{"compound": "FFeO", "space_group": "Pmc21, No. 26", "method": "r²SCAN+U", "bulk modulus K [GPa]": 59}